DFT results

Crystal; System; Theory; Remark; Average Ti polar off-centering along a [angstrom]; Mean Ti polar displacement ⟨ub⟩ [angstrom]; Mean Ti polar displacement ⟨uc⟩ [angstrom]
(Mg, Nb) co-doped BaTiO3 perovskite (1 Mg and 2 Nb on Ti sites per 8 f.u.); lowest arrangement found, stress-free, space group Cm, pseudocubic axes a ≤ b ≤ c; DFT (LDA); "not checked against measurements; includes local shifts around the defects"; 0.077; 0.077; 0.056
perovskite (BaTiO3)_8 containing 1 Ti-site Nb and 1 O-site N; lowest arrangement found, stress-free, space group Cm, pseudocubic axes a ≤ b ≤ c; r2SCAN+rVV10; "not checked against measurements; includes local shifts around the defects"; 0.086; 0.086; 0.152
anatase polymorph of TiO2 with 3 V and 1 Li incorporated substitutionally at Ti sites for every 16 formula units; lowest arrangement found, stress-free, space group P1, the ideal anatase cell's axes a ≤ b; DFT (LDA); "not checked against measurements; includes local shifts around the defects"; 0.003; 0.010; 0.009
anatase TiO2 with 1 In for Ti and 1 interstitial Li in 16 formula units; lowest arrangement found, stress-free, space group Pm, the ideal anatase cell's axes a ≤ b; r2SCAN+rVV10; "not checked against measurements; functionals give different space groups; includes local shifts around the defects"; 0.005; 0.000; 0.001
rutile-type TiO2 with 1 Nd and 1 Ta substituted on the Ti sublattice per 16-formula-unit cell; lowest arrangement found, stress-free, space group Cm, the ideal rutile cell's axes a ≤ b; DFT-PBEsol; "not checked against measurements; the rutile cell is partly reconstructed; the rutile cell can't hold a distortion that may lower it; undoped rutile TiO2 comes out much too soft; includes local shifts around the defects"; 0.012; 0.012; 0.081